Simulation summary

MnTaWO6 in P42nm, at 600 K by r2SCAN+U => wavenumber below which vibrational modes carry 50% of the heat current 62 cm-1, wavenumber below which vibrational modes carry 90% of the heat current 233 cm-1
Ba2BiInS5 in Cmc21 by r2SCAN+rVV10 and r2SCAN => single-crystal elastic constant C11 95.0 GPa, single-crystal elastic constant C12 29.5 GPa, single-crystal elastic constant C13 38.5 GPa, single-crystal elastic constant C22 62.9 GPa, single-crystal elastic constant C23 33.6 GPa, single-crystal elastic constant C33 61.4 GPa
HfMgO6W in No. 102, electrons as charge carriers by r2SCAN+SOC => S at carrier concentration 1e+18 cm⁻³ and T = 300 K -683 uV/K, S at carrier concentration 1e+19 cm⁻³ and T = 300 K -484 uV/K, S at carrier concentration 1e+20 cm⁻³ and T = 300 K -288 uV/K, S at carrier concentration 1e+21 cm⁻³ and T = 300 K -109 uV/K
AuCr3O8 in No. 12 by r2SCAN+U => high-frequency edge of the phonon DOS 995 cm-1, phonon band center 403 cm-1, Debye temperature θD from the average phonon frequency 774 K, largest gap in the vibrational density of states (VDOS) 341 cm-1, phonon zero-point energy EZP 75.0 meV atom⁻¹, gravimetric heat capacity at constant volume (298 K) 0.449 J/g·K